Q: What does r²SCAN give for AlCrFe2 in Fm-3m, No. 225?
A: The formation energy is 0.01 eV per atom.

Q: What does r²SCAN give for PdAs in Fm-3m, No. 225?
A: The magnetic moment is 0.00 μB per atom.

When RbBF4 (Pnma) is measured, the formation enthalpy is -1880 kJ/mol.
Q: What does GGA-PBE give for rubidium fluoroborate in F-43m, No. 216?
A: The formation energy is -3.00 eV per atom.

Q: What does r²SCAN give for LiTiBO4 in I-4?
A: The magnetic moment is 0.00 μB per atom.